Calculated properties

| Crystal | Space group | System | Method | Remark | Result |
|---|---|---|---|---|---|
| TcK$_2$Cl$_6$ | - | (111)-oriented slab, around 11 angstroms thick, outermost potassium swapped out for silver | vdW-DF3-opt1 | - | theoretical band gap E$_g$ 0.00 eV |
| Ti4Pt4Ge3Si | Cm | neutral Ti vacancy (site 1 of 4), 36-atom cell | r2SCAN | - | mean radial shift ⟨Δr⟩ of the defect's first neighbours (negative if inward) -0.007 Å; maximum host-atom displacement 0.097 Å |
| Cd$_7$MgS$_4$Se$_4$ | P1 | neutral native cadmium interstitial ($\mathrm{Cd_{i}}$), 32-atom supercell | LDA | - | theoretical widest band gap in the vicinity of the Fermi level 0.481 eV; theoretical energy separation between the highest filled and lowest empty states 0.000 eV |
| Cd$_4$SrBa | F-43m | - | PET-OMAD-S (machine-learned potential) | - | formation energy from the elements -0.31 eV atom⁻¹ |
| FeP4 | - | (110) film, about 9 Å thick, with As for the outermost P | HSE12 | - | IP 5.61 eV |
| CoLi$_2$GeS$_4$ | Pc | - | r2SCAN+rVV10 | - | theoretical widest band gap in the vicinity of the Fermi level 1.386 eV; theoretical energy separation between the highest filled and lowest empty states 1.386 eV |
| Zn$_5$MgS$_5$Se | R3m | neutral native selenium interstitial ($\mathrm{Se_{i}}$), 48-atom supercell | SOGGA11-X | - | theoretical widest band gap in the vicinity of the Fermi level 4.388 eV; theoretical energy separation between the highest filled and lowest empty states 4.388 eV |
| InGaAl8N10 | P4/m | - | r2SCAN+rVV10 | doubtful: it includes the strain energy of another functional's geometry | enthalpy of mixing ΔH$_{mix}$ from the I4/m end members GaAl$_4$N$_5$ and InAl$_4$N$_5$ 11.73 meV/atom |